First-principles data

Compound; System; Theory; Remark; Initial-state In 1s binding-energy shift (relative to its element's mean in the defect-free film) [eV]; Initial-state In 1s binding-energy shift (relative to the same atom without the defect) [eV]
amorphous 3:1:1 indium-gallium-zinc oxide; "In atom (with a share of the trapped electrons; neighbours O at 2.18, 2.19, 2.29 and 2.58 Å; nearest metal Zn at 2.72 Å; 2.22 Å from the defect) at an O vacancy holding one H (charge -1; as H on metal; the missing O was bonded to 2 In and 2 Zn; nearest metals Zn at 1.9 Å, In at 2.2 Å, In at 2.3 Å, Zn at 2.3 Å and Zn at 3.0 Å)"; r²SCAN; "not checked against measurements; a learned potential made the glass; it may ionize in a larger cell; metals trap two of the electrons, and in HSE06 such forms are almost never as stable as charge +1; without the cell's charged background, about 0.2 eV higher per unit of positive charge; with the core hole its sign may differ"; 0.09; 0.12
amorphous 4:1:1 indium-gallium-zinc oxide; "In atom (with a share of the trapped electrons; neighbours O at 2.13, 2.17, 2.22, 2.32 and 2.41 Å; nearest metal In at 2.89 Å; 2.69 Å from the defect) at interstitial H (charge -1; as a hydroxyl; nearest metals In at 2.6 Å, In at 2.7 Å, In at 2.7 Å, In at 2.7 Å and In at 2.7 Å)"; r²SCAN; "not checked against measurements; a learned potential made the glass; the structure isn't a minimum in HSE06; it may ionize in a larger cell; metals trap two of the electrons, and in HSE06 such forms are almost never as stable as charge +1; without the cell's charged background, about 0.2 eV higher per unit of positive charge; with the core hole its sign may differ"; 0.41; 0.35
a-In-Ga-O (cation ratio In:Ga = 1:2); "In atom (bonded to 5 O; 2.55 Å from the defect) at an O vacancy holding one H (charge +1; as H on metal; the missing O was bonded to 3 Ga; nearest metals Ga at 1.6 Å, Ga at 2.8 Å, Ga at 2.9 Å, In at 3.1 Å and Ga at 3.5 Å)"; r²SCAN; "not checked against measurements; a learned potential made the glass; without the cell's charged background, about 0.2 eV higher per unit of positive charge; with the core hole its sign may differ"; 0.28; -0.25
a-In-Zn-O (cation ratio In:Zn = 5:1); "In atom (neighbours O at 2.15, 2.23, 2.33, 2.34, 2.51 and 2.56 Å; H at 1.73 Å; nearest metal Zn at 3.29 Å; 1.73 Å from the defect) at an O vacancy with one H 2.8 Å away (charge -1; as H on metal; the missing O was bonded to 3 In; the metals nearest to the vacant site are In at 1.5 Å, In at 1.9 Å, In at 2.3 Å, In at 2.8 Å and In at 3.4 Å)"; r²SCAN; "not checked against measurements; a learned potential made the glass; metals trap two of the electrons, and in HSE06 such forms are almost never as stable as charge +1; without the cell's charged background, about 0.2 eV higher per unit of positive charge; with the core hole its sign may differ"; 0.22; -0.36
a-In-Zn-O (cation ratio In:Zn = 1:2); "In atom (bonded to 5 O; to 6 O without the defect; 2.27 Å from the defect) at an O vacancy (charge 0; the missing O was bonded to 2 In and 2 Zn; nearest metals Zn at 1.5 Å, Zn at 1.6 Å, In at 2.3 Å, In at 2.6 Å and Zn at 2.9 Å)"; r²SCAN; "not checked against measurements; a learned potential made the glass; with the core hole its sign may differ"; 0.17; 0.42
amorphous 5:1:6 indium-gallium-zinc oxide; "In atom (bonded to 5 O; 2.46 Å from the defect) at interstitial H (charge +1; as a hydroxyl; nearest metals Zn at 2.2 Å, In at 2.5 Å, Zn at 2.5 Å, In at 2.5 Å and In at 2.6 Å)"; r²SCAN; "not checked against measurements; a learned potential made the glass; without the cell's charged background, about 0.2 eV higher per unit of positive charge; with the core hole its sign may differ"; -0.05; -0.01
amorphous In-Ga-Zn oxide (In:Ga:Zn = 3:2:1); "In atom (bonded to 5 O and 1 H; to 6 O without the defect; 2.22 Å from the defect) at an O vacancy holding one H (charge +1; as H on metal; the missing O was bonded to 3 In and 1 Ga; nearest metals In at 2.1 Å, In at 2.3 Å, In at 2.3 Å, Ga at 2.4 Å and Ga at 3.7 Å)"; r²SCAN; "not checked against measurements; a learned potential made the glass; without the cell's charged background, about 0.2 eV higher per unit of positive charge; with the core hole its sign may differ"; -0.44; 0.25
amorphous 10:1:1 indium-gallium-zinc oxide; "In atom (bonded to 5 O; 3.58 Å from the defect) at an O vacancy with one H 3.3 Å away (charge -1; as H on metal; the missing O was bonded to 2 Ga and 1 Zn; the metals nearest to the vacant site are Ga at 1.6 Å, In at 2.0 Å, Ga at 2.2 Å, Zn at 3.3 Å and In at 3.7 Å)"; r²SCAN; "not checked against measurements; a learned potential made the glass; it may ionize in a larger cell; metals trap two of the electrons, and in HSE06 such forms are almost never as stable as charge +1; includes a lasting rearrangement of the glass; without the cell's charged background, about 0.2 eV higher per unit of positive charge; with the core hole its sign may differ"; 0.23; 0.13